La6Zn2Al (Immm) was studied in r2SCAN meta-GGA, where its nearest neighbours (Zn–Zn) equals 2.57 Å, its nearest neighbours (La–Zn) equals 3.08 Å and its nearest neighbours (La–Al) equals 3.30 Å.
Within r²SCAN+rVV10 shifted to the HSE06 gap, C$_{12}$H$_{16}$N$_{2}$O$_{4}$S$_{2}$ (P2$_{1}$) is found to have an onset of direct absorption at 1 per μm of 3.65 eV, a calculated onset above band gap of 0.04 eV, an onset of direct absorption at 10 per μm of 4.21 eV, a direct absorption at 589 nm of 0.00 per μm and an efficiency of an ideal solar cell 0.5 μm thick by direct absorption of 0.6 %.
HfMnP (Pnma) was studied in r2SCAN meta-GGA, where its field gradient Vzz (Hf) equals -6.25 ×10²¹ V/m², its field gradient's asymmetry (Hf) equals 0.11, its quadrupole coupling size (Hf) equals 510 MHz, its highest NQR line (Hf) equals 109 MHz, its field gradient Vzz (Mn) equals -1.61 ×10²¹ V/m² and its field gradient's asymmetry (Mn) equals 0.82.
Within r2SCAN meta-GGA, YMg$_{4}$Ga$_{2}$ (P4$_{2}$/mnm) is found to have a wavelength (dip in reflectance) of 440 nm and a reflectance (dip in reflectance) of 57 %.
Within r2SCAN meta-GGA, Ca2Au2In (P4/mbm) is found to have a nearest neighbours (Au–Au) of 2.85 Å, a nearest neighbours (Ca–Au) of 2.96 Å and a nearest neighbours (Au–In) of 3.08 Å.
MgRhCuAg (F-43m) was studied in r2SCAN meta-GGA (remark: metallic, and in good metals electrons carry most of the heat), where its bulk over shear modulus equals 2.84, its longitudinal sound speed equals 4.73 km/s, its transverse sound speed equals 2.31 km/s, its mean sound speed equals 2.60 km/s, its Debye temperature equals 317 K and its minimum lattice thermal conductivity equals 0.87 W/(m K).
ScTiCu4Sn2 (P4/mmm) was studied in r2SCAN meta-GGA, where its sizes of spin moments (with spin-orbit coupling, Ti) equals 0.64 μB.
Within r2SCAN meta-GGA, In$_{3}$Ga$_{8}$Sn (P3m1) is found to have a unscreened plasma energy of free electrons of 8.40 eV, a least unscreened plasma energy over polarisations of 7.77 eV, a lowest plasmon of 12.70 eV, a plasmonic quality −ε1/ε2 at 633 nm of 3.2, a sunlight absorbed by an opaque piece of 8 % and a daylight through a 10 nm film of 10 %.